Crystal  Theory  Remark  Energy of formation from Al(s), CH4(g), HCl(g) and H2(g) [eV]
Al(CH3)Cl on Al-terminated Al3Ta(110)  rev-vdW-DF2  this method missed its lab check  -1.45